DFT results

compound & symmetry & case & theory & volume [Å³ per atom] \\
\hline
Cu3Ga3Se4Te2 & #8 & - & rVV10 & 25.8 \\
PbHgS2 & #166 & 1.5 GPa & PET-OMat-S (machine-learned potential) & 23.6 \\